compound; space group; case; method; remark; result
gaseous ZnCl2(NH2Me); -; -; PBE0-D3(BJ); -; "dipole moment 6.33 D; HOMO energy -8.14 eV; calculated HOMO-LUMO gap 7.11 eV; zero-point energy 183.4 kJ/mol; standard entropy at 298 K 393 J/(mol K); harmonic wavenumber of the strongest infrared band 1020 cm-1"
the reaction PO* → O* + P* on Rh(211); -; -; harmonic transition-state theory on r2SCAN+rVV10//rev-vdW-DF2; "the same calculation in rev-vdW-DF2 missed its lab check on barriers; the slab's lower magnetic state isn't used"; "log10 of the forward rate constant in s⁻¹ (200 °C) 1.1; log10 of the forward rate constant in s⁻¹ (300 °C) 3.1; log10 of the forward rate constant in s⁻¹ (400 °C) 4.5; log10 of the backward rate constant in s⁻¹ (300 °C, per site at unit coverages) 2.8"
gas-phase dissociation MoO2Cl(OtBu) → MoOCl(OtBu) + O; -; -; r2SCAN-D4//ωB97X-D3(BJ); not checked against measurements; bond dissociation energy at 0 K 6.67 eV
gas-phase addition pathway from WOF4 + HCl to W(OH)ClF4; -; -; ωB97M-V//ωB97X-D3(BJ); not checked against measurements; "reaction enthalpy at 298 K 0.2 kJ/mol; Gibbs energy of reaction at 100 °C and 1 bar 46.6 kJ/mol; Gibbs energy of reaction at 200 °C and 1 bar 59.2 kJ/mol; Gibbs energy of reaction at 300 °C and 1 bar 71.7 kJ/mol; Gibbs energy of reaction at 400 °C and 1 bar 84.0 kJ/mol"
Mo(110) with 5.4 Cl per nm² on its terrace; -; etch step *MoO2Cl + *Cl → MoO2Cl2(g) (the Mo is an adatom, and takes Cl from the terrace), 1.12 nm² cell; RPBE//r2SCAN+rVV10; not checked against measurements; desorption energy of the gaseous product 2.25 eV
gas-phase reaction CoCl2(tmeda) → CoCl2 + tmeda; -; tmeda: tetramethylethylenediamine; a collision-limit estimate on ωB97M(2)//PBE0-D3(BJ); not checked against measurements; "log10 of an upper bound on the high-pressure rate constant in s⁻¹ (200 °C) -6.2; log10 of an upper bound on the high-pressure rate constant in s⁻¹ (300 °C) -1.9; log10 of an upper bound on the high-pressure rate constant in s⁻¹ (400 °C) 1.1"
clean a-InGaZnO4 slab; -; "C atom (in CHO2; bonded to H and 2 O) of reacted HCOOH (split into CHO2 (on In and Zn) and H (on O)), coverage 0.86 × 10¹⁴ cm⁻²"; HSE06 ΔSCF on r2SCAN+rVV10 geometries; "not checked against measurements; one small patch, and a learned potential made the glass; other products may be lower; less sure, as electrons probably drifted into a level that the hole pulls down"; core-level C 1s binding-energy shift (relative to C bonded to H and 2 O in gaseous HCOOH) -0.82 eV
clean (0001) surface of ruthenium; -; reaction acetone → C3H5O* + H* (by C-H scission), simulation cell cross-section 1.01 nm²; RPBE//r2SCAN+rVV10; r2SCAN+rVV10 missed its lab check on barriers; "activation barrier (from the adsorbed state) 0.46 eV; transition-state energy (relative to the separated reactants) 0.72 eV"
a-InGaZnO (In:Ga:Zn = 1:3:6); -; Zn atom (bonded to 4 O at 1.92 to 2.15 Å), melt-quench model no. 4, without defects; r2SCAN with semicore states; "such values missed their lab check; a learned potential made the glass"; quadrupole coupling C_Q of ⁶⁷Zn 26.1 MHz
α-calcium fluoride; -; defect pair of a calcium vacancy defect and a hydrogen interstitial, most stable configuration of each charge state; DD-r2SCAN; not checked against measurements; "lowest principal value of the elastic dipole (positive if it expands the crystal) (charge -1, Fermi level at the valence band top) 3.4 eV; middle principal value of the elastic dipole (positive if it expands the crystal) (charge -1, Fermi level at the valence band top) 6.3 eV; highest principal value of the elastic dipole (positive if it expands the crystal) (charge -1, Fermi level at the valence band top) 6.8 eV"
Zn and V co-doped wurtzite AlN (25% and 12.5% of cation sites, respectively); -; 0 GPa, Al30Zn12V6N48 quasirandom supercell, single configuration; r2SCAN+rVV10; -; "effective coordination number of N 3.8; mean bond length of N 1.898 Å"
gaseous BH2Br; -; name: bromoborane; binary-encounter-Bethe (BEB) theory on Hartree-Fock orbitals with an ωB97M-V threshold; not checked against measurements; "electron-impact ionization rate coefficient (Maxwellian electrons, kT = 2 eV) 1.5e-16 m³/s; electron-impact ionization rate coefficient (Maxwellian electrons, kT = 3 eV) 1.4e-15 m³/s; electron-impact ionization rate coefficient (Maxwellian electrons, kT = 5 eV) 9.5e-15 m³/s; electron-impact ionization rate coefficient (Maxwellian electrons, kT = 10 eV) 4.9e-14 m³/s"
monoclinic HfO2; P21/c; Si on Hf's site next to interstitial N, charge +2, C1 symmetry, atom: the defect's Si, with 4 O and 1 N as neighbours; DFT-r2SCAN; -; "on-site force constant (stiffest axis, with all other atoms held) 47.5 eV/Å²; on-site force constant (middle axis, with all other atoms held) 39.1 eV/Å²; on-site force constant (softest axis, with all other atoms held) 22.5 eV/Å²"
two-atom system of uncharged He and V in free space; -; lowest-energy state found, ratio of the interatomic potential to the unscreened nuclear repulsion; scalar-relativistic r2SCAN; not checked against measurements; "screening function (0.25 Å apart) 0.276; screening function (0.3 Å apart) 0.222; screening function (0.35 Å apart) 0.178; screening function (0.4 Å apart) 0.144"
antipolar Pbca phase of Hf0.5Zr0.5O2 with Ca substituted on 3.12% of the cation sites and 1.56% of the O sites vacant for charge compensation; -; epitaxially strained to the (001) plane of the polar phase at +1% biaxial strain, in its own lowest-energy orientation, single Zr16Hf15CaO63 SQS; r2SCAN+rVV10; -; "mean Bader charge of Ca 1.58 e; mean Bader charge of Hf 2.73 e; mean Bader charge of Zr 2.69 e; mean Bader charge of O -1.36 e"
unimolecular decomposition of AlOCl2(g) to AlCl2(g) and O(g); -; -; CCSD(T)//ωB97X-D3(BJ); not checked against measurements; bond dissociation energy at 0 K 4.56 eV
bare Ru(0001) vs. methylated amorphous SiO2 standing in for SiOCH, σ(Si-CH3) = 2.8 nm⁻², σ(OH) = 1.4 nm⁻²; -; "initial uptake of (1-ethyl-1,4-cyclohexadiene)(ethylbenzene)ruthenium after the inhibitor bis(dimethylamino)dimethylsilane (100 Pa; a full layer wherever it stays), partial pressure of the precursor: 10 Pa"; transition-state theory on r2SCAN+rVV10 (no better than guessing on published processes); "this method missed its lab check on sticking probabilities; first steps on ideal surfaces, not a film's selectivity; one patch of a glass that a learned potential made; the limits are for a further step that takes 1 s or no time; the slab may have a lower form; this approach missed its lab check on selectivity; uptake on Ru(0001) is rough; uptake on SiOCH may be too low"; "lower limit of log10 of the uptake rate on Ru(0001) over that on SiOCH (250 °C) -6.2; lower limit of log10 of the uptake rate on Ru(0001) over that on SiOCH (350 °C) -4.8; upper limit of log10 of the uptake rate on Ru(0001) over that on SiOCH (250 °C) -4.4; upper limit of log10 of the uptake rate on Ru(0001) over that on SiOCH (350 °C) -1.1"
interstitial O near the interface of amorphous Al2O3 on amorphous InGa3Zn2O8; -; 6.4 Å into the amorphous InGa3Zn2O8 from interface 2, bonded to 1 O at charge +2, bonded to 1 Ga + 2 In + 1 Zn at charge -2; DFT-HSE06; "one site in one model; the glass itself may hold the carrier; this method missed its lab check; includes rebonding"; "vertical level above valence band of amorphous InGa3Zn2O8 (charge +2 to +1) 2.91 eV; relaxation energy after the vertical transition (charge +2 to +1) 1.97 eV; mass-weighted displacement ΔQ between the charge states (+2/+1) 8.1 amu^½ Å"
OH adsorbed on α-cristobalite SiO2(101) with 2.4 OSiMe3 and 2.4 OH per nm²; -; coverage 0.61 per nm², reacted: OH2 (with H from the surface, unbound); r2SCAN+rVV10; "not checked against measurements; one of several forms of this termination; other products may be lower"; reactive adsorption energy from the gas (negative if exothermic) -1.54 eV
rutile germania; -; nitrogen at the oxygen position; DFT-r2SCAN; -; "distance from the N atom to its nearest neighbour, Ge (charge 0) 1.92 Å; displacement of the N atom from the lattice site (charge 0) 0.02 Å"
SiFCH3(ads) → CH3(ads) + SiF(ads) on C54-phase TiSi2(111) with Si termination; -; -; RPBE//rev-vdW-DF2; not checked against measurements; reaction energy (each species adsorbed separately) 0.62 eV
SiH2I* → SiHI* + H* on the Si-terminated tetragonal WSi2(112) surface; -; -; rev-vdW-DF2; not checked against measurements; reaction energy (each species adsorbed separately) -0.46 eV
TiF4 adsorbed on bare anatase TiO2(101); -; coverage 0.86 per nm², intact; HSE06-D3//r2SCAN+rVV10; not checked against measurements; adsorption energy (negative if bound) -1.41 eV
δ-ZnCl2 cut to expose its (100) plane; -; reaction Zn(acac)2* → Zn vacancy + Zn(acac)2(g) at a top Zn atom (originally bonded to 4 Cl), 1.82 nm^2 surface supercell; ωB97M-V//r2SCAN+rVV10; not checked against measurements; desorption energy of the etch product 1.99 eV